Compound, Symmetry, Case, Theory, Remark, Emission linewidth at 0 K for electron capture by the +1 charge state [eV]
o-hafnium dioxide, No. 29, "Mg-for-Hf substitution, total magnetic moment 1 μB for q = +1 and 0 μB for q = 0, metastable configuration at q = 0", HISS, the same atoms are lower as another defect; such values missed their lab check, 0.59